DFT results

## Si(100)-(2×1) surface with every surface dimer terminated by one F per atom, etch step (*Si)2(*SiF)SiF + HF(g) → (*Si)2SiF2 + *SiHF (HF breaking the Si-Si dimer bond), surface unit cell of 1.18 nm²
ωB97M-V//r²SCAN+rVV10 results
remark: not checked against measurements
reactant adsorption energy before reaction (negative means binding): -0.41 eV

## cubic TaN(100) + 5.2 O/nm² (adsorbed on the bare surface), removal of one surface atom as TaO2(g), surface unit cell of 0.77 nm²
RPBE//r²SCAN+rVV10 results
remark: not checked against measurements; a rebuilt layer, which a real surface needn't reach; an upper bound; r2SCAN+rVV10's magnetism here may be an artefact; the starting surface has a lower form
removal energy at the easiest site found, with any ligands taken from the surface: 7.24 eV

## reaction Ru(tmm)(CO)3* → Ru(CH2C(CH)CH2)(CO)3* + H* on Al-terminated RuAl(100) precovered with 16.1 H per nm², 1.61 nm² cell, tmm: trimethylenemethane
rev-vdW-DF2 results
remark: this method missed its lab check on clean surfaces' barriers; any barrier to entering the layer is left out
apparent activation barrier, referenced to the gas-phase reactant: -0.93 eV

## amorphous-phase Nb2O5, reaction Nb-O + CH3OH → Nb-OCH3 + H-O of one molecule with one Nb-O bond, attack at the Nb of one NbO5 unit, 1.83 Å bond taken as typical, leaving O shared by 2 Nb with a bridging angle of 136°
rev-vdW-DF2 on r²SCAN+rVV10 geometries results
remark: the same calculation in r2SCAN+rVV10 missed its lab check on reaction energies; a learned potential made the glass; other bonds change too; the search is unsure in glasses with a metal; the attacked bond doesn't fully break; includes a lasting rearrangement of the glass; the search may have missed a lower form
net reaction energy E_rxn (reference: molecule in vacuum and empty glass matrix, negative values favorable): -0.02 eV

## monoclinic HfO2(010) film contacted on both sides by W(110), interstitial O (2.5 Å into the electrode from the electrode's outer plane; nearest its centre are O at 0.0 Å, W at 1.9 Å and W at 1.9 Å) in a stack
PBEsol on r²SCAN geometries results
remark: atoms' shifts narrowly missed their lab check; one small model of the interface
initial-state W 4f binding energy shift due to the defect, for a single atom 3.4 Å from the defect centre: 0.01 eV
defect-induced W 4f BE shift without final-state effects (mean of 2 atoms 3.5 Å from the defect center): 0.03 eV
defect-induced W 4f BE shift without final-state effects (mean of 3 atoms 3.7 Å from the defect center): 0.02 eV
defect-induced chemical shift of the tungsten 4f binding energy (initial state, one atom, lower-valued of 2 environments at 3.8 Å from the defect centre): 0.00 eV
initial-state ΔBE(W 4f) due to the defect (single atom, higher ΔBE of 2 site types 3.8 Å from defect center): 0.06 eV

## rutile (O2Ti), pair made of a H interstitial and Ti-site Al, charge -1, spin 1/2, about C1 symmetry, nucleus: Al with 6 O at 1.87 to 1.97 Å, part of the defect, 3.49 Å from the atom with the most spin
DFT-HSE06 results
integrated spin magnetization in the atom's Voronoi volume: 0.000 electrons

## monoclinic ZrO2 in P21/c, Pt on Zr's site, charge +2, spin 1, about C1 symmetry
r²SCAN on HSE06 geometries results
remark: a lower, rearranged state exists
summed spin population Σρ(O): 1.44 electrons
summed spin population Σρ(Pt): 0.58 electrons
summed spin population Σρ(Zr): -0.02 electrons

## wurtzite GaN in P6_3mc, Ga-site Rh, charge 0, spin 1, about C3v symmetry, nucleus: Ga with 4 N at 1.94 to 1.95 Å, 6.39 Å from the atom with the most spin, mean of 6 alike
DD-PBE0 on HSE06 geometries results
remark: the isotropic part lacks core polarization
gallium-69 contact hyperfine constant: 2.84 MHz
Ga-69 dipolar hyperfine constant A_dip (A∥ = A_iso + 2A_dip): 0.28 MHz

## a-In-Zn-O (cation ratio In:Zn = 2:1), H atom (of a hydroxyl; nearest O at 0.976 and 1.93 Å; its O has Zn at 2.00 Å (which has 4 O), Zn at 2.08 Å (5 O), In at 2.30 Å (6 O)) at interstitial H (charge -1; as a hydroxyl; nearest metals Zn at 2.4 Å, Zn at 2.5 Å, In at 2.7 Å, In at 2.8 Å and In at 3.0 Å)
LAK on r²SCAN geometries results
remark: such values missed their lab check, which had only other elements; a learned potential made the glass; metals trap two of the electrons, and in HSE06 such forms are almost never as stable as charge +1; includes a lasting rearrangement of the glass
²H quadrupolar coupling constant (C_Q): 0.259 MHz
quadrupole asymmetry parameter η: 0.03

## sapphire (Al2O3), Al-site Ir, charge -2, spin 1, about C3 symmetry, nucleus: Ir with 6 O at 2.13 to 2.32 Å, part of the defect and with the most spin
DFT-HSE06 results
remark: transition-metal guests' couplings missed their lab check; this charge is never the stable one; much of the isotropic part may be the PAW potential's error; the PAW potential made test molecules' isotropic parts too large; the orbital term is left out, and may be large; the isotropic part lacks core polarization; in a test radical the isotropic part was over 25% off the all-electron value
smallest-magnitude principal value of the ¹⁹³Ir hyperfine tensor: -134 MHz
intermediate-magnitude principal component of the Ir-193 HFC tensor: -134 MHz
largest-magnitude principal component of the Ir-193 HFC tensor: -142 MHz

## freestanding (011)-oriented HfO2 thin film 8 cation layers thick, cut from the ferroelectric orthorhombic Pca2_1 phase, spontaneous polarization along c, positive termination gains 2 F⁻ and negative termination has 2 O swapped for F, both per 37 Å²
one-shot HSE06 on r²SCAN+rVV10 orbitals and geometries results
remark: not checked against measurements; includes the effect of the field from its faces' net charge; the bare film is only metastable; it may have no barrier to the lower form; only metastable
formation energy per surface charge pair from the bare film and HF, with H2O as byproduct (negative values are favorable): -2.250 eV

## HfZrO4 in Pc, C on O's site next to interstitial H, on the O site with 2 Hf + 2 Zr neighbours at a mean 2.19 Å, net spin 1 μB at charge -2 and 0 μB at charge -3, in a metastable form at charge -2
DFT-HSE06 results
remark: one charge is never the lowest (negative U); such barriers missed their lab check, and real ones can be far lower
ΔEb for electron capture, q = -2 (classical, from potential energy curves along the configuration coordinate): 0.75 eV
ΔEb for e⁻ capture (Marcus), initial charge state -2: 0.76 eV

## a single Co adatom on two layers of pseudomorphic Ag on Mo(110)
r²SCAN+rVV10 results
remark: not checked against measurements; a lower site may have been missed; a lower route may have been missed; probably depends on the cell's size; the added element's arrangement is assumed
lowest hopping diffusion barrier: 0.331 eV

## amorphous InGaZnO4 with 6.9 OH groups/nm², surface O atom (bonded to Ga, and to Zr of the adsorbate; 0.5 Å below the adsorbate-free surface's top heavy atom) beside the adsorbed product of the step O-Zr(NMe2)3* + H2O → O-Zr(NMe2)2(OH)* + HNMe2 (earlier: Zr(NMe2)4 binds at O-H and loses NMe2 as HNMe2), surface concentration Γ = 0.86 nm⁻²
HSE06 ΔSCF on r²SCAN+rVV10 geometries results
remark: its lab check passed, but had no case like this; one small patch, and a learned potential made the glass; the surface is metastable, as it has a lower form; the product may have lower forms
O 1s binding energy (referenced to the vacuum level of the adsorbate-free surface, calibrated to one measured line): 535.04 eV
EB(O 1s) − EB(substrate O 1s): 0.50 eV

## α-cristobalite SiO2(101) with a single-silanol density of 4.9 nm⁻², reaction Zn-O-H* + GaMe3 → Zn-O-GaMe2* + CH4 (next cycle's ligand exchange; following O-H* + ZnMe2 → O-ZnMe* + CH4 and then O-ZnMe* + H2O → O-Zn(OH)* + CH4; the grafted Zn is bonded to one O and one OH of the surface), 1.63 nm² surface cell
HSE06-D3(BJ)//r²SCAN+rVV10 with a ωB97M-V cluster correction results
remark: r2SCAN+rVV10 missed its lab check on barriers; a higher saddle may lie on the way; a lower path may exist
transition-state energy above the adsorbed reactants: 1.34 eV
TS energy relative to isolated reactants: 0.20 eV
reverse activation energy relative to the adsorbed products: 1.53 eV

## a single Sb adatom on W(100)
transition-state theory on PBEsol with r²SCAN+rVV10's prefactor results
remark: the same calculation in r2SCAN+rVV10 missed its lab check on barriers
jump rate per path along the easiest diffusion direction at 25 °C: 5.1e-09 s⁻¹
jump rate per path along the easiest diffusion direction at 100 °C: 8e-05 s⁻¹
jump rate per path along the easiest diffusion direction at 250 °C: 4.9 s⁻¹
jump rate per path along the easiest diffusion direction at 400 °C: 2200 s⁻¹

## w-AlN, pair made of a vacancy on the N sublattice and Al-site Zn, net charge +2 e
DFT-r2SCAN results
q_Bader(N) averaged over 3 atoms 2.4 Å from the defect center: -2.20 e
q_Bader(Al) averaged over 2 atoms 2.9 Å from the defect center: 2.34 e
QTAIM charge of a single Al atom 3.1 Å away from the defect centre: 2.38 e
QTAIM charge of a single Al atom 3.2 Å away from the defect centre: 2.42 e
q_Bader(N) averaged over 2 atoms 3.3 Å from the defect center: -2.41 e
q_Bader(Al) averaged over 2 atoms 3.6 Å from the defect center: 2.42 e

## cleavage of the Si–O bond by H3PO4 in water for the Si(OH)3-OSiH3 cluster model of SiO2, 1 explicit waters added, 1 mol/L etchant, associative (A) path, not the lowest-lying path found
LC-ωPBE-D3(BJ)/SMD//B3LYP-D4 results
remark: this method missed its lab check
maximum Gibbs energy rise from the reactants or any minimum to a later transition state at 25 °C: 75.6 kJ mol⁻¹

## C on Se's site beside C on Se's site in the same plane in free-standing monolayer 2H-WSe2
DFT-HSE06 results
remark: not checked against measurements
binding energy Eb for neutral pair from neutral constituents (> 0 is attractive): 0.04 eV

## HfS2 (P-3m1) with V on 4.17% of the Hf sites (6.2×10²⁰ cm⁻³), bulk layered crystal, periodic array of neutral dopants, at the undoped r2SCAN+rVV10 lattice, no spin-orbit coupling
LAK on r²SCAN+rVV10 geometries results
remark: not checked against measurements
conduction band velocity renormalization v/v_undoped at the nominal Fermi level for one electron per dopant (corrected for Brillouin-zone folding): 0.94
unfolded conduction-band spectral weight at the Fermi level expected for one electron per dopant: 72 %
fraction of conduction-band weight on vanadium at the level one electron per dopant would fill to: 13 %
projected weight of the undoped conduction band on the atom to be replaced, at the level one electron per dopant would reach: 3.4 %

## one Pb atom on free-standing monolayer 1H-MoS2 with a 21.8° tilt boundary of pentagons and heptagons, with Mo-Mo bonds, where it lands, in a periodic sheet of 120 atoms
r²SCAN+rVV10 results
remark: the cell has a second, opposite boundary
highest occupied eigenvalue aligned to the electrostatic vacuum potential on the atom's side: -5.23 eV
LUMO level, with the atom-side vacuum level as zero: -5.00 eV

## the reaction C2H5* + O* → C2H4* + OH* on Ir(100)
r²SCAN+rVV10//rev-vdW-DF2 results
remark: the same calculation in rev-vdW-DF2 missed its lab check; a lower path, on which other bonds change too, may exist
activation energy relative to the separately adsorbed reactants: 0.70 eV

## amorphous Ga-Zn oxide (Ga:Zn = 1:2), O atom (bonded to 1 Ga and 3 Zn; to 1 Ga and 2 Zn without the defect; 2.61 Å from the defect) at an O vacancy holding one H (charge -1; as H on metal; the missing O was bonded to 4 Zn; nearest metals Zn at 1.7 Å, Zn at 2.0 Å, Zn at 2.3 Å, Zn at 2.7 Å and Zn at 3.3 Å)
HSE06 on r²SCAN geometries results
remark: such values missed their lab check; a learned potential made the glass; it may ionize in a larger cell; metals trap two of the electrons, and in HSE06 such forms are almost never as stable as charge +1; includes a lasting rearrangement of the glass; the sign means little, as η is near 1
¹⁷O NMR quadrupolar coupling parameter C_Q: 2.73 MHz

## O4SiZr in I4_1/amd, Si-site P, charge -2, spin 1/2, about C1 symmetry, nucleus: Zr with 8 O at 2.10 to 2.34 Å, 3.1 Å from the atom with the most spin
PBEsol on HSE06 geometries results
remark: this charge is never the stable one; the isotropic part is numerically unsure by about 3 MHz; the isotropic part lacks core polarization
⁹¹Zr isotropic hyperfine coupling constant: 12.8 MHz

## amorphous Ga-Zn oxide (Ga:Zn = 2:1), O atom (bonded to 2 Ga and 1 Zn; 3.89 Å from the defect) at interstitial H (charge -1; as a hydroxyl; nearest metals Ga at 2.5 Å, Ga at 2.7 Å, Ga at 3.1 Å, Ga at 3.3 Å and Ga at 3.3 Å)
LAK on r²SCAN geometries results
remark: such values missed their lab check; a learned potential made the glass; metals trap two of the electrons; includes a lasting rearrangement of the glass
¹⁷O NMR quadrupolar coupling parameter C_Q: 4.81 MHz

## hydroxylated hexagonal La2O3(0001), with 10.0 OH per nm², surface O atom (bonded to O and 3 La; 2.7 Å below the adsorbate-free surface's top heavy atom) beside reacted XeF2 (split into Xe (with no bond to the surface) and 2 × F (on La)), coverage 0.83 per nm²
r²SCAN ΔSCF on r²SCAN+rVV10 geometries results
remark: its lab check passed, but had no case like this; one of several forms of this termination; the surface is metastable, as it has a lower form; other products may be lower; a little less sure, as it converged slowly
O 1s binding energy (referenced to the vacuum level of the adsorbate-free surface, calibrated to one measured line): 534.99 eV

## AsH3 adsorbed on the bare (111) facet of Ni, associative (non-dissociative) adsorption at 1.20 nm⁻²
vdW-DF2 results
remark: the same calculation in r2SCAN+rVV10 missed its lab check; at best metastable, as a reacted form is lower in r2SCAN+rVV10
adsorption energy, negative when adsorption is favourable: -0.55 eV

## RhAl in Pm-3m, dissolved Sb, rich limits set by the pure elements or spontaneous vacancies, ignoring other compounds
DFT-r2SCAN results
remark: this method missed its lab check; may not be converged with the cell's size; this route is in doubt
equilibrium activation energy Q for diffusion via Rh vacancies in the Rh-rich limit, measured from its lowest-energy site: 9.09 eV
equilibrium activation energy for diffusion by the Rh vacancy mechanism, relative to its most stable site (Al-rich limit): 3.74 eV

## polar-face SiO2/4H-SiC structure with one Si atom near the interface replaced by C, 3.8 Å deep in 4H-SiC, interface 2, C-face (000-1) 4H-SiC/SiO2
TASK results
remark: one site in one model; shallow levels aren't counted
equilibrium defect charge for any Fermi-level position in the band gap of 4H-SiC: 0.00 e

## cubic AsGa, As-site N, zero net charge
PBEsol (partly with r²SCAN force constants) + T-matrix results
remark: not checked against measurements
minimum resonant phonon-scattering frequency, sharp or broad, from the phase shifts δ(ω): 3.2 THz

## the first intermediate in the aqueous cleavage of the Si-Ge bond of SiH3-GeH3 (a cluster model of SiGe) by F⁻ with NH4⁺, 3 further explicit waters, etchant at 1 mol/L, its parts already together, associative path; at this point: adduct
B3LYP-D4/C-PCM results
Si–Ge(leaving group) distance: 2.541 angstrom
new-bond length d(Si–F): 1.837 angstrom
∠(new bond, bond to LG): 177 degrees

## NaCl in Fm-3m, in shear on (111) along [11-2], other stresses relaxed
DFT-r2SCAN results
remark: past the first instability in r2SCAN
relative volume change at 49% shear strain: 22.8 %